Computed values

| Compound | Space group | Case | Method | Remark | Result |
|---|---|---|---|---|---|
| Sr4HfTiNb2O12 | I4/mmm | - | MACE-MPA-0 (machine-learned potential) | - | E_form -3.16 eV atom⁻¹ |
| CdZn3Se2Te2 | Cmm2 | - | PBE+D3 | - | conduction-band effective mass 0.08 mₑ |
| Ga3Te2Se | Cm | sheet, 2 layers | r²SCAN+D3(BJ) | doubtful | ionization energy 5.33 eV |
| CrB-type calcium monosilicide | - | (001) surface plane, 3.9 Å film | r²SCAN | - | electronic density of states near the Fermi level (within about 0.2 eV) 1.146 states/eV per atom |
| Al7InGa2As4Sb6 | Pm | - | HSE | doubtful: it includes the strain energy of another functional's geometry | mixing energy relative to In4GaAs2Sb3 and Al4GaAs2Sb3 in the Cm structure 2.277 meV atom⁻¹ |
| Li2Zn2AsP | P-4m2 | - | PET-OMAD-S (machine-learned potential) | - | isotropic shear modulus μ (Hill approximation) 47.07 GPa; VRH-averaged elastic modulus E 112.8 GPa; mixing energy relative to LiZnAs and LiZnP in the F-43m structure 4.775 meV atom⁻¹; ν (Hill average) 0.198; longitudinal acoustic velocity (polycrystalline average) 5.380 km/s; vt (polycrystal) 3.301 km/s |
| Ga3AsSb2 | Imm2 | (100) surface plane, 4.3 Å film | LDA | - | E_vac − E_CBM 3.95 eV |
| rock salt zinc oxide | Fm-3m | (001) surface plane, 13.0 Å film | GGA-PBE | - | average nearest-neighbour interatomic distance 2.158 angstrom; film thickness (nucleus to nucleus) 10.87 angstrom; shortest interatomic distance 2.137 angstrom |
| LiHf2Rh4In | R-3m | neutral Rh vacancy (next to 4 Hf, 1 In, 3 Li and 6 Rh), 32-atom cell | GGA-PBEsol | - | mean radial displacement of the defect's first coordination shell (positive outward) -0.013 angstrom; largest displacement magnitude among host-lattice atoms 0.125 angstrom |
| InGa5N6 | Pm | - | HSE06@PBE | - | calculated Eg 2.01 eV |
| ZrNbC2 | R-3m | - | r²SCAN | - | length of lattice vector a 3.240 angstrom; lattice constant c 15.94 angstrom |
| cubic perovskite potassium bismuthate | Pm-3m | - | GGA-PBEsol | - | θD from the mean sound velocity 441.4 K |
| Bi4Se3Te3 | Pm | neutral Se vacancy (site 6 of 6), 40-atom cell, from the pure elements | PBE+D3(BJ) | - | E_form 1.71 eV |
| ScVSi4 | F222 | (110) surface, 4.2 Å film | GGA-PBE | - | average nearest-neighbour interatomic distance 2.481 angstrom; film thickness (nucleus to nucleus) 2.454 angstrom; shortest interatomic distance 2.456 angstrom |
| La2IrAgSb2 | R3m | (11-20) surface plane, 4.7 Å film | GGA-PBE | - | E_vac − E_CBM 2.74 eV |
| Ba2Pb2Zr3NbO12 | I4mm | - | GGA-PBEsol | - | mean atomic volume 14.2 A^3/atom |
| Ta3CN2 | Amm2 | (010) surface plane, 4.6 Å film | PW91 | - | electronic density of states near the Fermi level (within about 0.2 eV) 1.067 states/eV per atom |
| Ge3Si3N8 | Pm | neutral Si vacancy (site 2 of 3), 28-atom cell, from the pure elements | GGA-PBE | doubtful: it includes the strain energy of another functional's geometry | E_form 10.74 eV |
| Bi4SSe3Te2 | C2/m | nanosheet, 1 layer | PBE+D3(BJ) | - | calculated Eg 0.82 eV |
| Sc2AlGaN4 | Cm | - | GW (G0W0@PBE) | - | calculated Eg 2.15 eV |
| Heusler Ni2MnSn | Fm-3m | - | GGA-PBEsol | - | electronic density of states near the Fermi level (within about 0.4 eV) 0.660 states/eV per atom; degree of spin polarisation around EF -29.15 %; largest single-site spin moment (m_max) 3.553 Bohr magnetons |
| Mg3Cu5 | C222 | neutral Mg vacancy (next to 8 Cu and 4 Mg), 32-atom cell, Mg-rich | revPBE+D3(BJ) | doubtful: it includes the strain energy of another functional's geometry | E_form 1.38 eV |
| SnGeS2 | Cm | (010) surface plane, 5.8 Å film | r²SCAN | doubtful: it includes the strain energy of another functional's geometry | specific surface energy 0.28 J m⁻² |
| alpha-silver gallium oxide | R-3m | (10-10) surface plane, 3.5 Å film | r²SCAN | doubtful: it includes the strain energy of another functional's geometry | specific surface energy 1.89 J m⁻² |